First-principles data

According to r2SCAN+rVV10, Ag2ZnGeTe4 (No. 82) has a mass density of 5.99 g/cm^3, an energy above the lowest-energy combination of other phases of -1 meV/atom and an E_coh of 2.94 eV atom⁻¹.